First-principles data

Crystal  Space group  measured  Theory  Calculated E$_{g}$ [eV]
rhombohedral Pb$_{2}$TeBr$_{2}$  R$\bar{3}$m, No. 166  -  rVV10  1.55
orthorhombic ScYN$_{2}$  Cmmm, No. 65  -  LDA  0.00
orthorhombic HfNi$_{5}$  Cmmm, No. 65  -  vdW-DF-cx  0.00
hexagonal CaI$_{2}$  P$\bar{6}$2m, No. 189  CaI2 (P-3m1): band gap = 6.0 eV  HSE06  3.85